DFT results

SiMe2(NMe2)2 adsorbed on a free monolayer of WSe2, undissociated, 0.66 molecules/nm² by r2SCAN+rVV10 => shortest nonbonded distance from adsorbate H to surface Se 2.89 Å, largest change in Si-N bond length on adsorption 0.021 Å